DFT results

When the aqueous reaction between HF and Si(OH)3-CH2SiH3 (a cluster analogue of SiC or SiCO) that breaks the Si–C linkage (no further explicit waters, etchant at 1 mol/L, associative path) is calculated with ωB97M-V/C-PCM//B3LYP-D4 (remark: this method missed its lab check; the change with temperature is unreliable), the log10 k (Eyring, per bond, k in s⁻¹, 80 °C, 1 M etchant) is -11.8.
When the reaction TiCl(OH)2(g) + e⁻ → TiCl(OH)⁺(g) + OH⁻(g) + e⁻ is calculated with B2GP-PLYP-D3(BJ)//ωB97X-D3(BJ) (remark: not checked against measurements), the minimum energy thermochemically required for the reaction at 0 K is 10.73 eV.
We ran r2SCAN+rVV10 on atomic Cl adsorbed on hydroxylated monoclinic HfO2(-111), with 2.3 terminal OH, 2.3 bridging OH and 2.3 H2O per nm² (coverage 0.76 per nm²) (remark: not checked against measurements) and found that its binding energy to the surface (negative if bound) is -1.41 eV and its Ead referenced to 0.5 Cl2 is -0.10 eV.
When In-doped wurtzite Al0.75Sc0.25N with In on 2.08% of cation sites (0 GPa, Al35Sc12InN48 quasirandom supercell, single configuration, one polar domain) is calculated with r2SCAN+rVV10, the clamped-ion contribution to the piezoelectric constant e33 is -0.51 C/m², the ion-relaxation contribution to e33 is 2.68 C/m² and the clamped-ion elastic modulus C33 is 388 GPa.
We ran ωB97M-V/SMD//B3LYP-D4 on the sixth transition state in the aqueous cleavage of the Si-O bond of Si(NH2)2(OH)-OSiH3 (a cluster model of silicon oxynitride) by HF with H3O⁺ (3 further explicit waters, etchant at 1 mol/L, its parts already together, associative path; at this point: Si-O breaks) and found that its Wiberg bond index of the Si–O bond to the leaving group is 0.07, its q_IAO(central Si) is 1.90 e and its IAO charge q(O) of the leaving atom is -0.91 e.
When a C atom (in C4H13N2OZr; bonded to 3 H and N; C-N 1.45 Å) of the adsorbed product of the step O-Zr(NMe2)3* + H2O → O-Zr(NMe2)2(OH)* + HNMe2 (earlier: Zr(NMe2)4 binds at O-H and loses NMe2 as HNMe2) on silanol-terminated SiO2 (α-cristobalite, (101) face) with 4.9 single ≡Si–OH sites per nm² (coverage 0.61 × 10¹⁴ cm⁻²) is calculated with r2SCAN ΔSCF on r2SCAN+rVV10 geometries (remark: its lab check passed, but had no case like this; the product may have lower forms), the binding energy Eb of the carbon 1s level with respect to the vacuum level of the surface without adsorbates (calibrated to one measured line) is 291.64 eV.
We ran r2SCAN+rVV10 + harmonic transition-state theory on rescaled r2SCAN geometries and vibrations on oxygen interstitial migration in CoSi (cobalt monosilicide) (P213, cubic) (O2 pressure of 1 bar, dilute limit assumed, compound phases excluded) (remark: not checked against measurements) and found that its log10 P (permeability in atoms/m/s, T = 100 °C) is -13.0, its log10 P (permeability in atoms/m/s, T = 400 °C) is 0.6 and its log10 P (permeability in atoms/m/s, T = 800 °C) is 7.0.
We ran r2SCAN+rVV10 on the MoCl5 adsorption complex on fully NH-terminated TiN(111), the NH sitting in the following N layer positions (adsorbed without dissociation, 1.08/nm²) (remark: an idealized termination) and found that its shortest H···Cl hydrogen-bond distance (surface N-H donor) is 2.41 Å and its largest change in Mo–Cl bond distance upon adsorption is 0.183 Å.